First-principles data

compound, case, theory, average AIM (Bader) charge of Be [e], average AIM (Bader) charge of Zr [e], average AIM (Bader) charge of O [e]
"orthorhombic antipolar ZrO2 (space group No. 61, Pbca) containing beryllium on 3.12% of its cation sites and charge-balancing oxygen vacancies on 1.56% of its O sites", "epitaxial constraint: polar phase (111), biaxial strain +2%, orientation of lowest energy for this phase, 1 SQS, Zr31BeO63", r²SCAN+rVV10, 1.76, 2.69, -1.35